Simulation summary

compound; system; method; remark; log10 of the net rate per site in s⁻¹, ignoring competing reactions (250 °C); log10 of the net rate per site in s⁻¹, ignoring competing reactions (400 °C); log10 of the net rate per site in s⁻¹, ignoring competing reactions (550 °C)
amorphous SiO2 surface bearing 4.1 OH groups per nm²; "reaction [C4H7O2]* + MoCl5 → Cl* + [C4H7O2]MoCl4 at a full inhibitor layer of butanoic acid (bound by nPrCOOH + OH* → C4H7O2* + H2O; 3.4 per nm²), less one molecule per cell,, cell footprint 1.45 nm², gas pressure set to 10 Pa"; transition-state theory on optB88-vdW//r2SCAN+rVV10; "not checked against measurements; one patch of a glass that a learned potential made; the slab has a lower form; with estimated vibrations"; -6.1; -4.9; -4.1